Computed values

Within DFT-r2SCAN, the (10-10) surface of Ba5Al5Sn [P-6m2] (ending in half a plane of Ba over 2 Al and, on the other side, ending in half a plane of Ba over Al) is found to have a mean surface energy γ of 0.66 J/m2 and an isotropic part of the mean tensile surface stress of 0.4 N/m.
The (0 0 1) face of HgGeSe [P21/m, monoclinic] (Hg termination above Hg and, on the other side, GeSe termination above GeSe) was studied in r2SCAN+rVV10, where its mean surface energy γ equals 0.33 J/m2 and its isotropic part of the mean tensile surface stress equals -0.1 N/m.
Within DFT-r2SCAN, the (10-11) face of Ni3AuSi6 [R-3m, rhombohedral] (Ni termination above Si, Si, Ni and Si and, on the other side, Si termination above Au) is found to have a mean surface energy γ of 1.61 J/m2 and an isotropic part of the mean tensile surface stress of 0.6 N/m.
Within DFT-r2SCAN, the (001) surface of CuV6O15 [P-1] (ending in Cu over 2 O, half a plane of O and 2 O and, on the other side, ending in half a plane of O over 2 V, O, O, O, O, O, O, O, O, 2 V, Cu, 2 O, 2 O, 2 O, 2 V and V2O2) is found to have a mean surface energy γ of 0.77 J/m2 and an isotropic part of the mean tensile surface stress of -0.6 N/m.